First-principles data

an isolated pair of neutral Kr and Hf atoms, lowest electronic state found, relative to the separate atoms by scalar-relativistic ωB97M-V (remark: not checked against measurements; lacks spin-orbit coupling, which matters here) → interaction potential at an internuclear distance of 1.1 Å 143.6 eV, interaction potential at an internuclear distance of 1.2 Å 96.35 eV, interaction potential at an internuclear distance of 1.3 Å 65.07 eV, interaction potential at an internuclear distance of 1.4 Å 44.56 eV, interaction potential at an internuclear distance of 1.5 Å 30.81 eV, interaction potential at an internuclear distance of 1.6 Å 21.44 eV
aqueous cleavage of the Si-H bond of Si(NH2)3-H (a cluster model of hydrogen-rich nitride or polysilazane) by OH⁻, 3 added explicit waters, c(etchant) = 1 mol/L, associative path instead of the lowest path located by LC-ωPBE-D3(BJ)/SMD//B3LYP-D4 (remark: this method missed its lab check) → activation free energy at 25 °C (largest rise from the reactants or any earlier minimum) 67.7 kJ/mol
AlN [P63mc], S on N's site at the inversion domain boundary of the type IDB* on (10-10), charge +1 by r2SCAN → Bader charge on S at the site closest to the fault plane -1.74 e, nearest-neighbour distance of S at the site closest to the fault plane 2.18 Å, sulfur Bader net charge away from the fault (bulk-like site) -1.75 e, nearest-neighbor distance of S far from the fault 2.202 Å
bare Si(100), with buckled dimers (p(2×2)), N atom (bonded to N and C, and to Si of the surface) of intact adsorbed benzotriazole, coverage 0.85 per nm² by r2SCAN+rVV10 → length of the N–N bond 1.32 Å, r(N-C) 1.36 Å, distance from adsorbate N to the bonded surface Si atom 1.90 Å, height above the topmost non-hydrogen atom of the adsorbate-free surface 1.3 Å
HfO₂/SiO₂/strained-Si₀.₇₅Ge₀.₂₅(001) stack (Si in-plane lattice parameter), mean line of the regular Ge atoms inside the Si0.75Ge0.25 in a stack by HSE06 ΔSCF (remark: one small model of the interface; the alloy is an ordered stand-in) → offset of the Si₀.₇₅Ge₀.₂₅-VBM-referenced Ge 2p binding energy from the vacuum-referenced value for GeH₄ vapor -7.98 eV
hydroxylated monoclinic ZrO2(-111), with 4.5 bridging OH per nm², reaction [C4H11O3P]* + Ru(tmm)(CO)3 → [C4H11O3P]Ru(tmm)(CO)2* + CO (Ru(tmm)(CO)3 = tricarbonyl(trimethylenemethane)ruthenium) at a full inhibitor layer of butylphosphonic acid (bound by BuPO3H2 + OH* → PC4H10O3* + H2O; 4.5 per nm²), 1.33 nm² cell, gas at 10 Pa by transition-state theory on HSE06-D3(BJ)//r2SCAN+rVV10 (remark: not checked against measurements; an unconfirmed saddle; the reference layer relaxed to a lower form; with estimated vibrations) → Arrhenius activation energy Ea with the adsorbed state as initial state, T = 250 °C 2.11 eV, log10 of the forward rate constant from the adsorbed state (s⁻¹) at 250 °C -7.1, log kb (base 10, backward reaction, s⁻¹) at 250 °C 10.2, log10 of the reactive sticking probability at 250 °C -22.3
HfO₂ in the tetragonal P42/nmc phase with 6.25% silicon substitution on the cation sublattice, -1% biaxial strain relative to the polar phase's (111) plane, lowest-energy orientation for this phase, one Hf₃₀Si₂O₆₄ SQS cell by PBEsol (remark: the same calculation in r2SCAN+rVV10 missed its lab check; the tetragonal cell is distorted, and is tetragonal only on average; linear only in small fields; functionals disagree widely) → tr(ε^S)/3 (static, relative) 295.5, static relative permittivity perpendicular to the film plane, strain held fixed, 4-fold axis inclined about 55° to the normal 626.0, lowest principal static dielectric constant at constant strain 21.1, intermediate principal low-frequency dielectric constant at constant strain, ionic plus electronic 37.8, highest principal static relative permittivity at constant strain 827.5
alpha-beryllium oxide, F substitutional on O (F(O)), defects of charge +1 at 1×10²⁰ cm⁻³, no scattering by free electrons or holes, mean over crystal directions by HSE06 (partly with r2SCAN force constants) + T-matrix and Boltzmann transport (remark: the same calculation in r2SCAN missed its lab check on dopants that give free carriers; the defect's scattering is probably a little low) → lattice thermal conductivity κL at 200 K 406 W m⁻¹ K⁻¹, lattice thermal conductivity κL at 400 K 189 W m⁻¹ K⁻¹, lattice thermal conductivity κL at 600 K 124 W m⁻¹ K⁻¹
RuCl2(CO)2 adsorbed on Al-terminated RuAl(100) by optB88-vdW//rev-vdW-DF2 (remark: the same calculation in rev-vdW-DF2 missed its lab check) → formation energy with Ru(s), CH₄(g), H₂O(g), HCl(g) and H₂(g) as reference species -0.87 eV
amorphous HfO2 on amorphous SiO2, Hf atom (bonded to 6 O at 2.06 to 2.29 Å; 0.0 Å from the defect's centre; 2.0 Å into the amorphous HfO2 from the interface) at a regular Hf atom (as a self-trapping site) (charge -1; spin moment 1 μB; 2.0 Å into the amorphous HfO2 from the interface) in a stack by r2SCAN ΔSCF on HSE06 geometries (remark: atoms' shifts narrowly missed their lab check; one small model of the interface; the mean of any spin-split line; includes a wider rearrangement of the stack; the frozen core made Hf's shifts 21% too large in test molecules) → Hf 4f core-level shift (CLS) referenced to the same atom in the defect-free cell -1.12 eV
AlCl3 adsorbed on amorphous HfO2 with 6.7 OH per nm², coverage 0.84 per nm², intact by RPA@PBEsol//r2SCAN+rVV10 (remark: not checked against measurements; one small patch, and a learned potential made the glass; counts from the monomer, though the vapour can be largely dimers; a bond of the surface opens) → E_ads (negative for stable adsorption) -2.68 eV
gaseous Si(OMe)2(OtBu), name: (tert-butoxo)dimethoxosilicon by binary-encounter-Bethe (BEB) theory on Hartree-Fock orbitals with an ωB97M-V threshold (remark: not checked against measurements) → total electron impact ionisation cross-section at 50 eV 20.6 Å², total electron impact ionisation cross-section at 70 eV 22.5 Å², total electron impact ionisation cross-section at 100 eV 22.4 Å², total electron impact ionisation cross-section at 200 eV 18.3 Å², total electron impact ionisation cross-section at 500 eV 10.9 Å², total electron impact ionisation cross-section at 1000 eV 6.67 Å²
clean surface of amorphous InGaZnO₄ following hydrogen adsorption to a coverage of 12.0 atoms/nm², surface area of 1.16 nm² per cell by rev-vdW-DF2//r2SCAN+rVV10 (remark: a rebuilt layer, which a real surface needn't reach; one patch of a glass that a learned potential made) → modification-induced vacuum level shift, measured against the potential deep inside the slab -0.90 eV
interstitial H near the interface of Al2O3 on GaN(0001), 2.5 Å into the GaN from interface 1, the Ga face, (0001), of GaN against Al2O3, bonded to 1 N at charge +1, bonded to 2 Ga at charge -1 by r2SCAN (remark: one site in one model; a metastable level in HSE06; the same calculation in HSE06 missed its lab check) → ε(0/-1) − E_VBM, GaN 1.24 eV
cubic yttrium oxide, F–vacancy complex (F(O)–V(O)), in the q = +1 charge state by r2SCAN (remark: such values missed their lab check) → initial-state contribution to the O 1s XPS binding-energy shift from the pristine crystal, averaged over 2 atoms 4.3 Å from the defect centre 0.30 eV, defect-induced change in the 1s binding energy of one oxygen atom 5.1 Å from the center of the defect (initial-state model, relative to the perfect crystal) 0.37 eV, defect-induced change in the 1s binding energy of one oxygen atom 5.9 Å from the center of the defect (initial-state model, relative to the perfect crystal) 0.36 eV
P at the Cu/TiN coincidence phase boundary with (111) planes facing each other and N-terminated TiN, solute replacing the most open Cu atom, one per 0.66 nm², 4:3 surface-cell coincidence, 30° rotation, strain on TiN -2.4% and -2.4% by r2SCAN (remark: not checked against measurements; an idealized interface, with no sites tried inside the TiN) → solute segregation energy, referenced to a substitutional site in bulk Cu (negative values favour segregation) 0.21 eV
Rh on Ru's site in amorphous Ru70Ta30, mean over sites by r2SCAN (remark: not checked against measurements; a learned potential made the glass) → formation energy of the substitutional atom, bulk Rh and Ru references -0.28 eV
gaseous CoCp(CO)(PH3), name: carbonyl(cyclopentadienyl)(phosphine)cobalt by ωB97X-D3(BJ) → Hirshfeld atomic charge of Co -0.07 e, charge on the Cp moiety from Hirshfeld population analysis -0.02 e, total Hirshfeld charge of the carbon monoxide ligand -0.08 e, phosphine Hirshfeld charge 0.17 e
solid Cu4(C9H18N3)2(hmds)2 (C9H18N3 has SMILES CCN(CC)C(=[N-])N1CCCC1), molecular solid, P-1, 1 f.u. per primitive cell by rev-vdW-DF2 (remark: this method missed its lab check on differences between like compounds; this functional's sublimation energies depend on the pseudopotentials) → energy of sublimation in the static-lattice approximation 227.9 kJ/mol, Δ_subH at 298 K (approximated by static Δ_subE − 2RT) 222.9 kJ/mol, energy required to separate the crystal into isolated molecules frozen at their crystal geometry 238.5 kJ/mol, conformational energy change from the in-crystal to the relaxed gas-phase geometry -10.7 kJ/mol
amorphous Al₂O₃ with 7.2 OH per 100 Å² of surface, tricarbonyl(1,3-cyclohexadiene)ruthenium adsorbed, supercell area 1.11 nm², p_gas = 10 Pa by transition-state theory on r2SCAN+rVV10 (remark: not checked against measurements; one patch of a glass that a learned potential made; the slab has a lower form) → log10 of the equilibrium fractional coverage by the intact molecule at 250 °C, ignoring reactions -6.2
ZrO₂ in the tetragonal P42/nmc phase with 3.12% tin substitution on the cation sublattice, zero stress, one Zr₃₁SnO₆₄ special quasirandom structure (SQS) by r2SCAN+rVV10 → mean Bader net atomic charge on tin 2.58 e, mean Bader net atomic charge on zirconium 2.70 e, mean Bader net atomic charge on oxygen -1.35 e
bare Ru(0001) surface, ordered monolayer of the carboxylic acid C3H6O2 (R-COOH → RCOO* + ½ H2, R = ethyl), 3.97 molecules/nm², 1 per cell by rev-vdW-DF2 (remark: this kind of calculation missed its lab check) → adlayer thickness from the outermost atom of the uncoated surface to that of the adsorbates, disregarding hydrogen 4.4 Å
Ta segregant at the coincidence interface between Cu(111) and β-Si₃N₄(0001), Γ = 1/0.50 atoms/nm², 9:1 interface supercell, twisted by 0°, Si₃N₄ lattice strained -0.3% and -0.3% by r2SCAN (remark: this method missed its lab check; an idealized interface, with no sites tried inside the Si3N4; the fracture surfaces are metastable; the conductor would break within itself first) → effect of solute on work of separation, per solute atom, Rice-Wang (positive = cohesion-enhancing, negative = embrittling), Cu-side fracture surface carrying the solute 0.67 eV, solute-induced change in work of separation, with the solute on the Cu side after fracture 0.22 J/m^2
a-In–Ga–Zn–O with cation ratio In:Ga:Zn = 1:3:6, Zn atom (bonded to 4 O; 3.15 Å from the defect) at an O vacancy holding one H (charge -1; as H on metal; the missing O was bonded to 1 In and 2 Zn; nearest metals Zn at 1.8 Å, In at 2.1 Å, Zn at 2.8 Å, Zn at 2.8 Å and Zn at 3.0 Å) by LAK on r2SCAN geometries (remark: such values missed their lab check; a learned potential made the glass; it may ionize in a larger cell; metals trap two of the electrons, and in HSE06 such forms are almost never as stable as charge +1) → ⁶⁷Zn quadrupolar coupling constant C_Q 22.5 MHz
gas-phase dissociative attachment (e + GaCl(OH₂) → H₂O + GaCl⁻) by CCSD(T)//ωB97X-D3(BJ) (remark: not checked against measurements) → 0 K thermochemical threshold energy 0.08 eV
O-deficient orthorhombic Pca2_1 ZrO₂ with uncompensated vacancies on 1.56% of the O sites, (001) thin film biaxially strained by +2%, Zr₃₂O₆₃ simulation cell, single-domain state, x_1 along the long axis, x_3 along P measured from fluorite by r2SCAN (remark: not checked against measurements) → elastic constant C11 228 GPa, elastic constant C22 351 GPa, elastic constant C33 331 GPa, elastic constant C23 103 GPa, elastic constant C13 60 GPa, elastic constant C12 65 GPa
one Ir atom on free-standing pristine monolayer h-BN by HSE06+rVV10 on r2SCAN+rVV10 geometries (remark: the same calculation in r2SCAN+rVV10 missed its lab check) → binding energy at the most stable site, relative to the free atom (positive = bound) 0.90 eV, energy of the transition state for crossing the sheet, with the free atom as zero 5.35 eV
vacancy of As in free-standing monolayer arsenene (buckled honeycomb) by rev-vdW-DF2 (remark: depends on the cell's size; not checked against measurements) → uncharged defect formation energy with solid arsenic as the reservoir 1.78 eV, formation energy when neutral (with As from the monolayer itself) 1.90 eV
gas-phase dissociation AlMe2(StBu)⁺ → AlMe(StBu)⁺ + CH3 by ωB97M-V//ωB97X-D3(BJ) (remark: not checked against measurements) → energy change on dissociation at 0 K 1.20 eV
interstitial Cd in fluorinated silica glass (SiOF) containing 7% F, in charge state +1, EF = (E_VBM + E_CBM)/2, averaged over the most favourable site per cell by PBEsol on r2SCAN geometries (remark: not checked against measurements; the glass is a bond-switching model) → incorporation energy with respect to bulk Cd 2.02 eV, incorporation energy relative to an isolated Cd atom 0.82 eV
a-In–Ga–Zn–O with cation ratio In:Ga:Zn = 2:3:1, Ga atom (bonded to 4 O at 1.77 to 1.86 Å), undefected host, quenched structure no. 2 by HSE06 on r2SCAN geometries (remark: such values missed their lab check; a learned potential made the glass; the sign means little, as η is near 1) → ⁷¹Ga NMR quadrupolar coupling parameter C_Q 14.7 MHz
4H-SiC [P63mc], interstitial C next to interstitial N, 4H polytype, charge 0, spin 1/2, about C1 symmetry, nucleus: Si with 4 C at 1.85 to 1.91 Å, 2.44 Å from the atom with the most spin, mean of 2 alike by r2SCAN on HSE06 geometries (remark: this charge is never the stable one; the isotropic part lacks core polarization) → isotropic hyperfine interaction with the ²⁹Si nucleus -47.3 MHz, anisotropic ²⁹Si hyperfine constant b (A∥ = a + 2b) -3.83 MHz